Mg20Sb13 (R-3m), element: Sb by r²SCAN+rVV10, calibrated → isomer shift δ(¹²¹Sb) 1.09 mm/s